r2SCAN gives CuZrAs (P6$_3$/mmc, hexagonal) a formation energy per atom of -0.71 eV/atom.

r2SCAN+rVV10 gives SnPbTe$_2$ (R$\bar{3}$m, rhombohedral) a magnetic moment of 0.00 Bohr magnetons per atom.

r2SCAN+rVV10 gives Na2Mn3S4 (Cm) a cell volume per atom of 21.2 Å³/atom.

PBE gives CaSiH$_6$ (C2/c, monoclinic) a magnetic moment of 0.00 Bohr magnetons per atom.